When Na₄Lu(CO₃)₃F [Cc] is calculated with r2SCAN, the electron occupation of the 5d subshell per lutetium atom is 1.1, the occupied Lu 5d band center relative to the valence band maximum is -4.13 eV, the electron occupation of the 4f subshell per lutetium atom is 14, the occupied Lu 4f band center relative to the valence band maximum is -2.35 eV, the electron occupation of the 2p subshell per carbon atom is 1.4 and the occupied C 2p band center relative to the valence band maximum is -6.10 eV.

We ran r2SCAN on VCrCoGa [F-43m] and found that its electron occupation of the 4s subshell per gallium atom is 1.2, its occupied Ga 4s band centre relative to EF is -7.76 eV, its electron occupation of the 4p subshell per gallium atom is 2.7 and its occupied Ga 4p band centre relative to EF is -3.65 eV.

When CsMn₄S₈ [R3̄m] is calculated with r²SCAN+rVV10, the electron occupation of the 5p subshell per cesium atom is 6.0, the occupied Cs 5p band centre relative to EF is -8.91 eV, the electron occupation of the 3d subshell per manganese atom is 5.3, the occupied Mn 3d band centre relative to EF is -3.94 eV, the electron occupation of the 3p subshell per sulfur atom is 4.7 and the occupied S 3p band centre relative to EF is -3.66 eV.

When Y₄GeO₈ [Pnma] is calculated with r2SCAN, the electron occupation of the 2p subshell per oxygen atom is 5.0 and the occupied O 2p band center relative to the valence band maximum is -2.12 eV.

When Ba2PdAu3Sb4 [P-4m2] is calculated with r²SCAN+rVV10, the electron occupation of the 5p subshell per barium atom is 6.0, the occupied Ba 5p band centre relative to EF is -13.81 eV, the electron occupation of the 4d subshell per palladium atom is 9.5, the occupied Pd 4d band centre relative to EF is -2.79 eV, the electron occupation of the 5d subshell per gold atom is 9.7 and the occupied Au 5d band centre relative to EF is -5.10 eV.

We ran r2SCAN on AgSbOS [P2₁] and found that its electron occupation of the 2p subshell per oxygen atom is 5.0, its occupied O 2p band center relative to the valence band maximum is -5.01 eV, its electron occupation of the 3p subshell per sulfur atom is 4.8 and its occupied S 3p band center relative to the valence band maximum is -3.44 eV.

We ran r²SCAN+rVV10 on (H₃O)AsF₆ [P1̄] and found that its electron occupation of the 2p subshell per oxygen atom is 4.9, its occupied O 2p band center relative to the valence band maximum is -4.59 eV, its electron occupation of the 2p subshell per fluorine atom is 5.5 and its occupied F 2p band center relative to the valence band maximum is -1.73 eV.

We ran r2SCAN on Y3Mg3IrCuAl [P-6] and found that its electron occupation of the 3p subshell per aluminum atom is 2.8 and its occupied Al 3p band centre relative to EF is -1.62 eV.

When LiMn2SnO6 [P1] is calculated with r²SCAN+U, the electron occupation of the 3d subshell per manganese atom is 4.8, the occupied Mn 3d band center relative to the valence band maximum is -4.47 eV, the electron occupation of the 5s subshell per tin atom is 0.6, the occupied Sn 5s band center relative to the valence band maximum is -7.32 eV, the electron occupation of the 5p subshell per tin atom is 0.8 and the occupied Sn 5p band center relative to the valence band maximum is -5.05 eV.

When HgCo(SeCN)4 [I-4] is calculated with r2SCAN, the electron occupation of the 5d subshell per mercury atom is 10, the occupied Hg 5d band center relative to the valence band maximum is -6.13 eV, the electron occupation of the 3d subshell per cobalt atom is 7.2, the occupied Co 3d band center relative to the valence band maximum is -2.42 eV, the electron occupation of the 2p subshell per carbon atom is 2.2 and the occupied C 2p band center relative to the valence band maximum is -4.43 eV.

We ran r²SCAN+rVV10 on RbAgH₂Cl₄ [I222] and found that its electron occupation of the 3p subshell per chlorine atom is 5.5 and its occupied Cl 3p band center relative to the valence band maximum is -2.44 eV.

When PtAuSb [C2/m] is calculated with r2SCAN, the electron occupation of the 5p subshell per antimony atom is 3.1 and the occupied Sb 5p band centre relative to EF is -4.21 eV.